Within r²SCAN, Ti$_2$Al (Cmcm, #63) (lattice fixed to that of V$_2$Al) is found to have a net moment of 0.49 μB/atom. Within GGA-PBEsol, FePt$_2$ (C2/m, #12) is found to have a net moment of 1.18 μB/atom.